reaction Ru(CH3)Cp(CO)2* → Ru(cyclo[CCHCHCHCH])(CH3)(CO)2* + H* on Ru(0001) precovered with 7.5 NH per nm², surface cell area 1.59 nm²
functional: harmonic transition-state theory on RPBE//rev-vdW-DF2
remark: the layer has a lower arrangement that the search missed; may be too fast, as any rise to the separated fragments isn't counted
base-10 logarithm of the reaction probability per incident gas molecule at 300 °C, if not blocked by the layer: -17.4

reaction N2H4* → 2 NH2* on Mo(110) precovered with 2.3 (EtCp) per nm², surface cell area 1.75 nm²
functional: harmonic transition-state theory on RPBE//rev-vdW-DF2
remark: any barrier to entering the layer is left out
base-10 logarithm of the reaction probability per incident gas molecule at 300 °C, if not blocked by the layer: -10.6